Task: estimate the PBEsol result for substitutional I on the Te site (3-fold site) in a sheet of GeIn<sub>2</sub>Te<sub>4</sub> (1 of 16 replaced).
Answer: density of electronic states g(E) within roughly 0.4 eV on either side of the Fermi level 0.251 states/eV per atom